Task: estimate the HSE06 ΔSCF on r2SCAN geometries result for an In atom (with a share of the trapped electrons; neighbours O at 2.17, 2.25, 2.26, 2.26 and 2.63 Å; nearest metal Ga at 2.62 Å; 1.76 Å from the defect) at an O vacancy (charge 0; the missing O was bonded to 2 In and 1 Ga; nearest metals Ga at 1.5 Å, In at 1.8 Å, In at 2.4 Å, Zn at 3.2 Å and Zn at 3.2 Å) in melt-quenched amorphous InGaZnO4 (quench rate 3 K/ps) (remark: not checked against measurements; a learned potential made the glass).
Answer: indium 3d core-level binding energy minus its mean value in the film without defects -0.04 eV

Q: What does HSE06 ΔSCF on r2SCAN geometries give for an In atom (with a share of the trapped electrons; neighbours O at 2.09, 2.20 and 2.27 Å; nearest metal In at 3.09 Å; 1.62 Å from the defect) at an O vacancy (charge 0; the missing O was bonded to 4 In; nearest metals In at 1.6 Å, In at 2.1 Å, In at 2.1 Å and In at 2.7 Å) in amorphous-phase In2O3 (remark: not checked against measurements; a learned potential made the glass; it may ionize in a larger cell)?
A: The indium 3d core-level binding energy minus its mean value in the film without defects is -0.38 eV.